{"compound": "reaction Ti(N(CH3)2)* + H* → Ti* + HN(CH3)2* on Si/Ti-terminated C54-TiSi2(131) (axes a < b < c)", "method": "rev-vdW-DF2", "remark": "this method puts whole depositions too far uphill", "reaction energy (each species adsorbed separately) [eV]": 0.41}
{"compound": "Mo3Se4", "space_group": "R-3", "system": "r2SCAN structure", "method": "r²SCAN", "ballistic conductance per area (across the (0001) plane) [×10¹⁵ S/m²]": 0.0838, "ballistic conductance per area (across the (10-10) plane) [×10¹⁵ S/m²]": 0.111, "ballistic conductance per area (across the (11-20) plane) [×10¹⁵ S/m²]": 0.110, "ballistic conductance per area (across the (10-11) plane) [×10¹⁵ S/m²]": 0.0992}